DFT results

compound, space group, functional, remark, maximum zone-center phonon frequency (no LO-TO splitting) [cm⁻¹]
trigonal Sr2CaO3, No. 164, PBEsol, without LO-TO splitting, 466
rhombohedral Pb2Sn2SeTe3, No. 166, PBEsol, without LO-TO splitting, 134
orthorhombic Mg2Cd2ZnS5, No. 44, MACE-MPA-0+D3(BJ) (machine-learned potential), without LO-TO splitting, 392
orthorhombic La2InGe, No. 38, PBEsol, without LO-TO splitting, 171
tetragonal ScZrSi, No. 129, PBEsol, without LO-TO splitting, 314
orthorhombic Pd2Ni3GeSi3, No. 38, PET-OMat-S (machine-learned potential), without LO-TO splitting, 365
hexagonal Rb2NaAs, No. 194, MACE-MPA-0 (machine-learned potential), without LO-TO splitting, 132
rhombohedral Ga3AlAs3Sb, No. 160, SevenNet-0 (machine-learned potential), without LO-TO splitting, 285
Ti3Mo2Pt, Cmmm, MACE-MPA-0 (machine-learned potential), without LO-TO splitting, 258
rhombohedral TiCuAl2, No. 166, PBEsol, without LO-TO splitting, 336
tetragonal Zr2MnRh, No. 123, PBEsol, without LO-TO splitting, 268
trigonal Sr2NiCu3Si2, No. 156, MACE-MPA-0 (machine-learned potential), without LO-TO splitting, 313
rhombohedral Cs2K2HgSb2, No. 166, PBEsol, without LO-TO splitting, 190
monoclinic CoPt2Ge4, No. 12, SevenNet-l3i5 (machine-learned potential), without LO-TO splitting, 257
hexagonal Mo2Ru3Ni, No. 187, PBEsol, without LO-TO splitting, 255
rhombohedral Ti2Cr2C3N, No. 166, SevenNet-l3i5 (machine-learned potential), without LO-TO splitting, 677
tetragonal LaPtAs, No. 109, PBEsol, without LO-TO splitting, 239
tetragonal Cs2PtF4Cl2, No. 139, PBEsol, without LO-TO splitting, 555
cubic KTlCl2, No. 225, PET-OMat-S (machine-learned potential), without LO-TO splitting, 120
tetragonal Ti2Mo2Rh, No. 139, PBEsol, without LO-TO splitting, 313
tetragonal CaRuBN, No. 129, PET-OMAD-S (machine-learned potential), without LO-TO splitting, 1301
monoclinic Pd5Ag7, No. 12, PBEsol, without LO-TO splitting, 203
orthorhombic KSrBr3, No. 63, PBEsol, without LO-TO splitting, 156
rhombohedral RhPt3Pd3, No. 148, SevenNet-0 (machine-learned potential), without LO-TO splitting, 172